CoCu3Al6 intermetallic in No. 156; r²SCAN, from the optical spectrum; free-carrier plasma energy: 4.91 eV
Y6CoBi2 intermetallic in No. 44; r²SCAN+rVV10, from the optical spectrum; free-carrier plasma energy: 1.22 eV
scandium titanium arsenide (ScTiAs) in No. 129; r²SCAN+rVV10, from the optical spectrum; free-carrier plasma energy: 2.28 eV
W4Co2C in Fd-3m; r²SCAN, from the optical spectrum; free-carrier plasma energy: 2.86 eV